* Cd7MgSe6Te2 (space group No. 5), Cd_Te (q = 0) defect, 32-atom supercell, referenced to the pure elements: r²SCAN+D3(BJ)-ATM (remark: doubtful: it includes the strain energy of another functional's geometry) defect formation energy 3.02 eV
* ordered Al1.5Ga0.5S3 (space group No. 8): r²SCAN transverse speed of sound in a polycrystal 3.052 km/s, elastic Debye temperature 348.9 K
* CuSn2GaO4 (space group C2/m): r²SCAN hole mass (harmonic mean over directions) 1.054 m_e
* Mo2TaTi2 (space group No. 166): HSE density of states within about 0.4 eV of the Fermi level 0.793 states/eV per atom
* TaS2 (space group R-3m), Br substituting for S (site 2 of 2), 1 in 16: SCAN+rVV10 density of states within about 0.4 eV of the Fermi level 0.457 states/eV per atom
* LuO4Ta (space group No. 12), (110) slab, 11.3 Å thick layer: HSE electron affinity 1.82 eV
* Mn6ScSn6 (space group No. 191), Sb_Sn defect (site 3 of 3), 1 of 18 replaced: PET-OMat-S (machine-learned potential) substitution energy -0.16 eV
* Co3Mn (space group No. 139), (100) slab, 3.5 Å thick layer: HSE net moment 2.54 μB/atom
* CoIr (space group No. 164), (10-10) slab, 9.2 Å thick layer: TM work function 5.19 eV
* SrCo2Ga2 (space group I4/mmm), (100) surface, 4.1 Å film: HISS theoretical band gap 0.00 eV
* Au3PdSr4Zn4 (space group No. 6): GGA-PBEsol longitudinal speed of sound in a polycrystal 3.277 km/s, transverse speed of sound in a polycrystal 1.626 km/s, elastic Debye temperature 192.4 K
* TiNb3CN3 (space group R3m), (11-20) surface, 4.6 Å film: HSE work function 3.66 eV
* Ba2Rh (space group No. 164): mBEEF density of states within about 0.2 eV of the Fermi level 0.684 states/eV per atom, mean Fermi velocity 4.279 10⁵ m/s
* Bi2HfP2Ti3 (space group No. 156), (11-20) slab, 7.3 Å thick layer: r²SCAN work function 4.25 eV
* Mo5V4 (space group No. 12), (110) slab, 7.4 Å thick layer: r²SCAN theoretical band gap 0.00 eV
* MoNiP (space group No. 62), (110) slab, 9.2 Å thick layer: HSEsol (remark: doubtful: it includes the strain energy of another functional's geometry) surface energy 2.31 J/m2